clean (0001)-oriented α-Al2O3 surface, surface Al atom (bonded to 3 O, and to O of the adsorbate; 0.2 Å above the adsorbate-free surface's top heavy atom) beside intact adsorbed acetylacetone (enol), coverage = 0.73/nm2; r²SCAN+rVV10 (remark: at best metastable, as a reacted form is lower); d_min(Al–O) 1.70 Å; maximum bond distance r_max(Al–O) 1.71 Å; r(Al_surf–O_ads) 2.15 Å